First-principles data

Calculations on the etch step (*O)2(*S)SiF + H2O(g) → (*O)2SiF(OH) + *SH (H2O breaking the Si-S back bond; S in place of one of the site's O neighbours) on single-silanol-terminated (101) surface of α-cristobalite SiO₂ with a hydroxyl density of 4.9 nm⁻² (computational cell spanning 1.63 nm² in the surface plane) with r²SCAN+rVV10 (remark: charges from the smooth valence density) yield a net Bader charge on the Si atom involved in the reaction at the transition state of 3.17 e, a net Bader charge on the S atom involved in the reaction at the transition state of -1.10 e, a net Bader charge on the O atom involved in the reaction at the transition state of -1.39 e and a net Bader charge on the H atom involved in the reaction at the transition state of 0.42 e. With rev-vdW-DF2, we obtain for CH2C(C)CH adsorbed on N-terminated ε-TaN(10-11) a smallest bond length between C of the adsorbate and Ta of the surface of 2.13 Å, a smallest bond length between C of the adsorbate and N of the surface of 1.40 Å, a longest C–C bond in the adsorbed species of 1.49 Å and a longest C–H bond in the adsorbed species of 1.10 Å. With r²SCAN+rVV10, we obtain for wurtzite AlN containing 16.7 at.% scandium relative to total cations ((0001) film, in-plane biaxial strain +3%, a single quasi-random Al₄₀Sc₈N₄₈ configuration) (remark: this method missed its lab check) a high-frequency relative permittivity ε∞ perpendicular to c of 4.67 and a high-frequency relative permittivity ε∞ along c of 4.89. Calculations on MoHO₂F(ads) on Mo(110) with optB88-vdW//rev-vdW-DF2 (remark: the same calculation in rev-vdW-DF2 missed its lab check) yield a formation energy referenced to solid Mo and gas-phase HF, H₂O and H₂ of -4.20 eV.